First-principles data

bare MgO (100) substrate, surface Mg atom (bonded to 5 O, and to Cl of the adsorbate; level with the adsorbate-free surface's top heavy atom; one of 2 alike) beside intact adsorbed AlCl3, adsorption density 0.71 nm⁻²; HSE06 ΔSCF on r2SCAN+rVV10 geometries (remark: its lab check passed, but had no case like this; its calibration, in a metal, may not carry over); Mg 2p3/2 binding energy (referenced to the vacuum level of the adsorbate-free surface, calibrated to one measured line) 53.96 eV